Simulation summary

compound; space group; system; method; remark; tantalum-181 hyperfine A-tensor principal value closest to zero [MHz]; intermediate-magnitude principal value of the ¹⁸¹Ta hyperfine coupling tensor [MHz]; ¹⁸¹Ta hyperfine tensor principal value of largest magnitude [MHz]
polar orthorhombic HfO2; Pca21, orthorhombic; substitutional Sr impurity at the Hf site neighboring a substitutional Ta impurity at the Hf site, charge -2, spin 1/2, about C1 symmetry, nucleus: Ta with 7 O at 1.90 to 2.30 Å, part of the defect and with the most spin; HSE; "transition-metal guests' couplings missed their lab check; much of the isotropic part may be the PAW potential's error; the PAW potential made test molecules' isotropic parts too large; the electron may be partly the host's own; the orbital term is left out, and may be large; the isotropic part lacks core polarization; in a test radical the isotropic part was over 25% off the all-electron value"; -403; -421; -635